O-site N paired with O-site F in α-SnO (C2 geometry, q = 0) was studied in PBEsol at r2SCAN's lattice, where its N–Sn separation averaged over 4 neighbours of the defect's nitrogen atom (72-site supercell, single-k-point sampling) equals 2.188 angstrom and its F–Sn separation averaged over 2 neighbours of the defect's fluorine atom (72-site supercell, single-k-point sampling) equals 2.308 angstrom.